Simulation summary

With DFT (r2SCAN), we obtain for AlNi$_2$Tm$_2$ (Immm, no. 71) a width of hyperbolic range of 0.00 eV and a mean interband ε2 from 800 to 2500 nm of 36.

Calculations on La3Ni4Ga7 (C2/m) with DFT (r2SCAN) yield an interband ε2 (0.5 eV) of 83, an interband ε2 (0.75 eV) of 54, an interband ε2 (1 eV) of 46, an interband ε2 (1.25 eV) of 37, an interband ε2 (1.5 eV) of 29 and an interband ε2 (2 eV) of 21.

Calculations on NiSi$_3$Y$_3$ (Imm2, no. 44) with DFT (r2SCAN) yield a mean Bader basin volume (Y) of 16.4 Å³, a mean Bader basin volume (Ni) of 18.3 Å³ and a mean Bader basin volume (Si) of 25.0 Å³.

Calculations on La$_3$Rh$_4$Si$_4$ (I$\bar{4}$3m, no. 217) with DFT (r2SCAN) yield a colour CIELAB (L*) of 73, a colour CIELAB (a*) of 4, a colour CIELAB (b*) of -3 and a colour CIELAB (C*) of 5.